Compound & Space group & Functional & Mean atomic volume [Å^3/atom] \\
\hline
ScAsS & P4/nmm & r²SCAN & 20 \\
Mg3B4O & R3m & r²SCAN & 10 \\
Cd4Hg4PoTe7 & F-43m & r²SCAN+rVV10 & 35 \\
Li2N7Sc2Y4 & R-3m & r²SCAN & 13 \\
Mg4RhPd & P4/nbm & r²SCAN & 19 \\
BF3MgO3Si & R3 & r²SCAN+rVV10 & 9 \\
BaH8O12PdSc4 & P-1 & r²SCAN+rVV10 & 10 \\
Mg2O4Pd & Cmmm & r²SCAN+rVV10 & 11 \\
AsClF8 & C2/c & r²SCAN+rVV10 & 14 \\
N4NbTi3 & Cmmm & r²SCAN & 10 \\
Al4Ho3Zr2 & P6_3/mcm & PBEsol & 22 \\
AgMg2GaS4 & I-42m & r²SCAN & 22 \\